Simulation summary

Within r²SCAN, N-vacancy-assisted migration of N-site O in delta-titanium nitride (path: the lowest for long-range travel) (remark: a rival form or path lies close; not checked against measurements) is found to have a lowest principal value of the migration dipole tensor, P_saddle − ⟨P_ground⟩ with the ground state averaged over its orientations (positive when it dilates the lattice) of 5.7 eV, a middle principal value of the elastic dipole difference between the transition state and the orientational average of the ground state, positive for expansion of 8.2 eV and a largest eigenvalue of ΔP_ij = P_ij(saddle) − ⟨P_ij(ground state)⟩ averaged over orientations (positive for lattice expansion) of 19.6 eV.
Within r²SCAN, interstitial He (He_i) diffusion in C54 titanium disilicide (path: the lowest for long-range travel) (remark: a rival form or path lies close; not checked against measurements) is found to have a lowest principal value of the migration dipole tensor, P_saddle − ⟨P_ground⟩ with the ground state averaged over its orientations (positive when it dilates the lattice) of -2.9 eV, a middle principal value of the elastic dipole difference between the transition state and the orientational average of the ground state, positive for expansion of 1.4 eV and a largest eigenvalue of ΔP_ij = P_ij(saddle) − ⟨P_ij(ground state)⟩ averaged over orientations (positive for lattice expansion) of 5.3 eV.
Within GGA-PBEsol, Zn migration by the vacancy mechanism in Cu (Fm-3m) (path: the lowest for long-range travel, on Cu's site, paired with a vacancy of Cu) (remark: a rival form or path lies close; this method missed its lab check) is found to have a lowest principal value of the migration dipole tensor, P_saddle − ⟨P_ground⟩ with the ground state averaged over its orientations (positive when it dilates the lattice) of -0.8 eV, a middle principal value of the elastic dipole difference between the transition state and the orientational average of the ground state, positive for expansion of -0.1 eV and a largest eigenvalue of ΔP_ij = P_ij(saddle) − ⟨P_ij(ground state)⟩ averaged over orientations (positive for lattice expansion) of 5.8 eV.
Within r²SCAN, Ca migration by the interstitial mechanism in β-Ga2O3 (C2/m) (path: the lowest for long-range travel along one line, charge +2) (remark: a rival form or path lies close; not checked against measurements) is found to have a lowest principal value of the migration dipole tensor, P_saddle − ⟨P_ground⟩ with the ground state averaged over its orientations (positive when it dilates the lattice) of -8.4 eV, a middle principal value of the elastic dipole difference between the transition state and the orientational average of the ground state, positive for expansion of 3.5 eV and a largest eigenvalue of ΔP_ij = P_ij(saddle) − ⟨P_ij(ground state)⟩ averaged over orientations (positive for lattice expansion) of 15.2 eV.
Within HSE, Si-vacancy-assisted migration of Si-site Se in 4H-silicon carbide (P63mc) (path: the lowest for long-range travel within one plane, charge +1) (remark: a rival form or path lies close; the supercell may bias an open shell's anisotropy; not checked against measurements) is found to have a lowest principal value of the migration dipole tensor, P_saddle − ⟨P_ground⟩ with the ground state averaged over its orientations (positive when it dilates the lattice) of 8.5 eV, a middle principal value of the elastic dipole difference between the transition state and the orientational average of the ground state, positive for expansion of 10.3 eV and a largest eigenvalue of ΔP_ij = P_ij(saddle) − ⟨P_ij(ground state)⟩ averaged over orientations (positive for lattice expansion) of 27.0 eV.
Interstitial N (N_i) diffusion in cubic indium oxide (path: the lowest for long-range travel, charge +3) was studied in GGA-PBEsol (remark: a rival form or path lies close; not checked against measurements), where its lowest principal value of the migration dipole tensor, P_saddle − ⟨P_ground⟩ with the ground state averaged over its orientations (positive when it dilates the lattice) equals -7.7 eV, its middle principal value of the elastic dipole difference between the transition state and the orientational average of the ground state, positive for expansion equals -5.6 eV and its largest eigenvalue of ΔP_ij = P_ij(saddle) − ⟨P_ij(ground state)⟩ averaged over orientations (positive for lattice expansion) equals 3.4 eV.
N-vacancy-assisted migration of N-site P in rocksalt zirconium nitride (path: the lowest for long-range travel) was studied in GGA-PBEsol (remark: not checked against measurements), where its lowest principal value of the migration dipole tensor, P_saddle − ⟨P_ground⟩ with the ground state averaged over its orientations (positive when it dilates the lattice) equals -14.7 eV, its middle principal value of the elastic dipole difference between the transition state and the orientational average of the ground state, positive for expansion equals 2.5 eV and its largest eigenvalue of ΔP_ij = P_ij(saddle) − ⟨P_ij(ground state)⟩ averaged over orientations (positive for lattice expansion) equals 30.9 eV.
Interstitial H (H_i) diffusion in zincblende Si0.5Ge0.5 (an ordered alloy, path: the lowest for long-range travel, charge +1) was studied in GGA-PBEsol (remark: not checked against measurements), where its lowest principal value of the migration dipole tensor, P_saddle − ⟨P_ground⟩ with the ground state averaged over its orientations (positive when it dilates the lattice) equals -3.8 eV, its middle principal value of the elastic dipole difference between the transition state and the orientational average of the ground state, positive for expansion equals -3.5 eV and its largest eigenvalue of ΔP_ij = P_ij(saddle) − ⟨P_ij(ground state)⟩ averaged over orientations (positive for lattice expansion) equals -1.6 eV.
Within r²SCAN, interstitial F (F_i) diffusion in sinoite (disilicon dinitride oxide) (path: the lowest for long-range travel along one line, charge -1) (remark: not checked against measurements) is found to have a lowest principal value of the migration dipole tensor, P_saddle − ⟨P_ground⟩ with the ground state averaged over its orientations (positive when it dilates the lattice) of -7.6 eV, a middle principal value of the elastic dipole difference between the transition state and the orientational average of the ground state, positive for expansion of 3.5 eV and a largest eigenvalue of ΔP_ij = P_ij(saddle) − ⟨P_ij(ground state)⟩ averaged over orientations (positive for lattice expansion) of 11.4 eV.
Interstitial Ge (Ge_i) diffusion in alpha-alumina (R-3c) (path: the lowest for long-range travel, charge +4) was studied in r²SCAN (remark: a rival form or path lies close; not checked against measurements), where its lowest principal value of the migration dipole tensor, P_saddle − ⟨P_ground⟩ with the ground state averaged over its orientations (positive when it dilates the lattice) equals 1.5 eV, its middle principal value of the elastic dipole difference between the transition state and the orientational average of the ground state, positive for expansion equals 8.7 eV and its largest eigenvalue of ΔP_ij = P_ij(saddle) − ⟨P_ij(ground state)⟩ averaged over orientations (positive for lattice expansion) equals 23.6 eV.
Interstitial O (O_i) diffusion in rhodium (Fm-3m) (path: the lowest for long-range travel) was studied in GGA-PBEsol (remark: this method missed its lab check), where its lowest principal value of the migration dipole tensor, P_saddle − ⟨P_ground⟩ with the ground state averaged over its orientations (positive when it dilates the lattice) equals -6.9 eV, its middle principal value of the elastic dipole difference between the transition state and the orientational average of the ground state, positive for expansion equals 5.1 eV and its largest eigenvalue of ΔP_ij = P_ij(saddle) − ⟨P_ij(ground state)⟩ averaged over orientations (positive for lattice expansion) equals 5.1 eV.
N migration by the interstitial mechanism in MgO (Fm-3m) (path: the lowest for long-range travel, charge -1) was studied in GGA-PBEsol (remark: a rival form or path lies close; not checked against measurements), where its lowest principal value of the migration dipole tensor, P_saddle − ⟨P_ground⟩ with the ground state averaged over its orientations (positive when it dilates the lattice) equals -6.9 eV, its middle principal value of the elastic dipole difference between the transition state and the orientational average of the ground state, positive for expansion equals 0.6 eV and its largest eigenvalue of ΔP_ij = P_ij(saddle) − ⟨P_ij(ground state)⟩ averaged over orientations (positive for lattice expansion) equals 10.4 eV.